Calculated properties

At the r²SCAN on HSE06 geometries level, Sn on Al's site in wurtzite AlN (space group P63mc) (charge 0, spin 1/2, about Cs symmetry, nucleus: Al with 4 N at 1.88 to 1.91 Å, 3.0 Å from the atom with the most spin, mean of 2 alike) (remark: this charge is never the stable one) shows a ²⁷Al nuclear quadrupole coupling constant (NQCC) of -2.18 MHz and a Voronoi atomic spin population ρ of 0.023 electrons.
According to DD-PBE0 on HSE06 geometries, Ca on Al's site next to interstitial H in α-Al2O3 (space group R-3c) (charge +2, spin 1, about C1 symmetry, nucleus: Al with 6 O at 1.80 to 2.19 Å, 2.19 Å from the atom with the most spin) has a ²⁷Al nuclear quadrupole coupling constant (NQCC) of -6.67 MHz and a Voronoi atomic spin population ρ of -0.008 electrons.